Task: estimate the DFT-PBEsol result for the band of the rock of NH2 bonded to Si (one mode per cell) at the reacting site after the step N-H* + SiH3(NiPr2) → N-SiH3* + HNiPr2 on β-Si3N4(0001) surface terminated with 6.0 NH2 and 6.0 NH per nm² (1.5 nm² cell) (remark: such values missed their lab check in r2SCAN+rVV10; the product may have lower forms; less sure, as it couples to atoms that were held).
Answer: harmonic frequency 846 cm^-1

Q: What does r2SCAN+rVV10 give for the band of the symmetric Mo-O stretch of O bonded to Mo (one mode per cell) at the reacting site after the step N-H* + MoO2Cl2 → N-MoO2Cl* + HCl on 2×1-reconstructed (100) face of silicon with each row consisting of identically oriented NH2–Si–Si–H dimers (1.2 nm² cell) (remark: the product may have lower forms)?
A: The harmonic frequency is 999 cm^-1 and the harmonic vibrational frequency upon H-to-D isotopic substitution is 999 cm^-1.